DFT results

We ran r2SCAN shifted to the HSE06 gap on Hf2ON2 (P1) and found that its energy at which direct absorption first reaches 1 per micrometre is 3.77 eV, its theoretical absorption onset energy minus bandgap is 0.56 eV, its energy at which direct absorption first reaches 10 per micrometre is 4.24 eV, its absorption coefficient at 589 nm from direct transitions is 0.00 per μm and its maximum theoretical PV efficiency for a 0.5-micrometer-thick absorber (direct absorption only) is 0.6 %.